Compound & Space group & Method & Calculated VBM–CBM gap [eV] \\
\hline
tetragonal TiV3 & P4/mmm & HSE06 & 0.00 \\